DFT (LDA) run on hexagonal MoSbBr (P-6m2) finished: atomic volume = 21.4 A^3/atom
DFT-PBEsol run on orthorhombic InGa2Sb3 (Imm2), +1% biaxial strain in the (001) plane finished: atomic volume = 30.8 A^3/atom
PBE+D3(BJ) run on rhombohedral magnesium diiodide (MgI2) (R-3m), +3% biaxial strain in the (0001) plane, other dimensions held finished: average nearest-neighbor distance = 2.950 Å, shortest I–neighbor distance in the first coordination shell = 2.950 Å, maximum first-shell bond length around iodine = 2.950 Å
GW (G0W0@PBE) run on tetragonal Sr2HfZrO6 (P4/mmm) finished: calculated E_gap = 5.03 eV